Calculated properties

The (01-12) surface of LaAuO2 (R-3m) was studied in r2SCAN, where its adsorption energy of H2O at a cation site equals -0.79 eV, its adsorption energy of NH3 at a cation site equals -0.74 eV and its H2O adsorption energy minus NH3 adsorption energy on a metal/metalloid cation equals -0.05 eV. Within r2SCAN, the (010) surface of Rb2MgWO2(PO4)2 (P1) (remark: with the H2O split) is found to have an adsorption energy of H2O at a cation site of -2.08 eV and a H2O adsorption energy minus NH3 adsorption energy on a metal/metalloid cation of -0.42 eV. The (100) surface of Cu3Co3Te2O12 (I213) was studied in r2SCAN+U (remark: with the H2O split), where its adsorption energy of H2O at a cation site equals -2.57 eV and its H2O adsorption energy minus NH3 adsorption energy on a metal/metalloid cation equals -0.83 eV. the α-MnMoO4 (110) surface (#12) (on: cation) was studied in r2SCAN+U, where its adsorption energy of H2O at a cation site equals -0.59 eV, its adsorption energy of NH3 at a cation site equals -0.81 eV and its H2O adsorption energy minus NH3 adsorption energy on a metal/metalloid cation equals 0.22 eV. Within r2SCAN, the SrGa2O(BO3)2 (0001) surface (#167) (on: cation) is found to have an adsorption energy of H2O at a cation site of -1.10 eV, an adsorption energy of NH3 at a cation site of -0.96 eV and a H2O adsorption energy minus NH3 adsorption energy on a metal/metalloid cation of -0.14 eV. the CaV2O4 (001) surface (#70) was studied in r2SCAN+U (remark: with the H2O split), where its adsorption energy of H2O at a cation site equals -0.96 eV and its H2O adsorption energy minus NH3 adsorption energy on a metal/metalloid cation equals -0.09 eV. Within r2SCAN+U, the (10-11) surface of LiMnBO3 (P-6) is found to have an adsorption energy of H2O at a cation site of -1.13 eV, an adsorption energy of NH3 at a cation site of -1.18 eV and a H2O adsorption energy minus NH3 adsorption energy on a metal/metalloid cation of 0.05 eV. the VO (010) surface (#59) was studied in r2SCAN+U, where its adsorption energy of H2O at a cation site equals -0.71 eV, its adsorption energy of CO at a cation site equals -1.25 eV and its CO adsorption energy minus H2O adsorption energy on a metal/metalloid cation equals -0.54 eV.